Simulation summary

formula, space group, case, method, unit-cell parameter a [Å], lattice constant c [Å], mean dopant–neighbour distance over the 3 closest atoms [Å], relative change in volume per atom [%]
Pb2SnBr2I4, "P3m1, no. 156", "Te atom occupying a Br lattice site (TeBr) (next to 3 Pb), 1 in 8", PBE+D3(BJ), 4.463, 20.33, 3.120, -0.335